{"formula": "CaCsI3", "sg": "Cmcm, orthorhombic", "xc": "RS-DDH", "calculated smallest direct gap [eV]": 5.786}
{"formula": "Cd2RuSc2", "sg": "I4/mmm, tetragonal", "xc": "PET-OMat-S (machine-learned potential)", "lowest optical phonon at the zone centre (negative if imaginary) [cm⁻¹]": 66.89}
{"formula": "KCsPH", "sg": "P3m1, trigonal", "xc": "DFT-LDA", "remark": "doubtful: it relaxed to a cell whose proportions differ from the given one's by over 8%", "hole mass (harmonic mean over directions) [m_e]": 1.233}
{"formula": "InAg2BSe4", "sg": "I-4, tetragonal", "xc": "DFT (PBEsol)", "elastic Debye temperature [K]": 193.7}